palmierite-type barium orthovanadate by DFT-PBE => E_form -2.90 eV/atom
AlNiTb (space group P-62m) by DFT-r2SCAN => E_form -0.61 eV/atom
PrB3 (space group P2/m), no spin by DFT-PBE => E_form -0.36 eV/atom
CoCs2O3 (space group Cc) by r²SCAN+U => E_form -1.30 eV/atom